Calculated properties

1. amorphous InGaZnO4 of low density (4.75 g/cm³), Zn atom (bonded to 4 O; 3.10 Å from the defect) at interstitial H (charge -1; as H on metal; nearest metals Ga at 1.6 Å, In at 2.9 Å, Zn at 2.9 Å, In at 3.1 Å and Zn at 3.1 Å): r2SCAN meta-GGA (remark: such values missed their lab check; a learned potential made the glass; the structure isn't a minimum in HSE06; usually not the lowest form at this charge; includes a lasting rearrangement of the glass) quadrupole coupling C_Q of ⁶⁷Zn 18.0 MHz, field-gradient asymmetry η 0.66